We ran PET-OMat-S (machine-learned potential) on WMoRuCo3 (space group R3m) and found that its volume is 12.8 Å³/atom.
We ran MACE-MPA-0 (machine-learned potential) on Hf3Ti3CoSeS (space group P-6) and found that its volume is 16.5 Å³/atom.